| formula | symmetry | case | functional | remark | result |
|---|---|---|---|---|---|
| Au4Ca4Bi3Sb | P-43m, #215 | - | PET-MAD-S 1.6 (machine-learned potential) | - | bulk modulus B 56 GPa |
| ScGeSe3 | Cmc21, #36 | - | r²SCAN+rVV10 | - | computed bandgap energy 0.0 eV |
| ordered Cd0.5Hg0.5S | P3m1, #156 | - | HSE06 | - | computed direct band gap 1.131 eV |
| Mo2TiSi3 | Amm2, #38 | +1.5% uniaxial strain along [010] | r2SCAN | - | computed bandgap energy 0.0 eV |
| ordered SnS0.5Se0.5 | C2/m, #12 | - | MACE-MPA-0 (machine-learned potential) | - | mean atomic volume 26 Å³ per atom |
| AuIn2 | Fm-3m, #225 | +1% biaxial strain in the (110) plane, other dimensions held | MACE-MPA-0 (machine-learned potential) | without LO-TO splitting | ω_max(Γ) 104 cm-1 |
| K2CaGe2S4 | C2/m, #12 | - | PBEsol | doubtful | static dielectric constant ε0 22 |
| Au2CuAl3 | P-3m1, #164 | - | PBEsol | - | mean atomic volume 15 Å³ per atom |